Task: estimate the r2SCAN meta-GGA result for the (011) monoclinic AgBaO3Y surface in No. 11 (top layer Ba, then O and AgO, from the bulk band edges).
Answer: electron affinity 0.8 eV